compound  space group  system  functional  result
Pt2Tl2O7  #227  conduction-band electrons  HSE06 + spin-orbit coupling  (S²σ/τ)_max at T = 300 K 2.7 ×10¹⁰ W/(m K² s); (S²σ/τ)_max at T = 600 K 7.2 ×10¹⁰ W/(m K² s); (S²σ/τ)_max at T = 900 K 13 ×10¹⁰ W/(m K² s)
AlSr2GeP  #11  at 600 K  r2SCAN+rVV10  v_median of heat carriers along the axis of largest κ 1.7 km s⁻¹; median relaxation time of heat-carrying phonons along the highest-κ direction 3.4 ps